SiO2 (P2_12_12_1), -1% biaxial strain parallel to (010) by non-SCC DFTB (tight binding) => E_strain 0.365 meV per atom, mean biaxial stress (tension positive) -0.438 GPa